Computed values

With DFT (r2SCAN), we obtain for interstitial O near the interface of orthorhombic Hf0.5Zr0.5O2(100) on amorphous Al2O3 (4.7 Å into the orthorhombic Hf0.5Zr0.5O2 from interface 2, bonded to 1 Hf + 2 Zr at charge 0, bonded to 2 Hf + 2 Zr at charge -2) (remark: one site in one model; the defect moves or rebonds away from this site; its depth differs with its charge; the same calculation in HSE06 missed its lab check) a (0/-2) charge transition level above the VBM of orthorhombic Hf₀.₅Zr₀.₅O₂ of 1.48 eV. Calculations on an O vacancy with added H and F near the interface of orthorhombic Hf0.5Zr0.5O2(100) on amorphous SiO2 (0.3 Å into the orthorhombic Hf0.5Zr0.5O2 from interface 1) with hybrid DFT (HSE06) (remark: one site in one model; this method missed its lab check) yield a (+2/0) charge transition level above the VBM of orthorhombic Hf₀.₅Zr₀.₅O₂ of 3.59 eV and a (0/-2) charge transition level above the VBM of orthorhombic Hf₀.₅Zr₀.₅O₂ of 5.08 eV.